Formula & Symmetry & Functional & Remark & Pugh's ratio B/G & Longitudinal wave speed cL [km/s] & Shear-wave speed cs [km/s] & Average sound velocity [km/s] & Debye temperature TD [K] & κ_min [W/(m·K)] \\
\hline
Ca4Ag3Al & Pmm2 & r2SCAN & metallic, and in good metals electrons carry most of the heat & 2.56 & 3.77 & 1.91 & 2.14 & 212 & 0.47 \\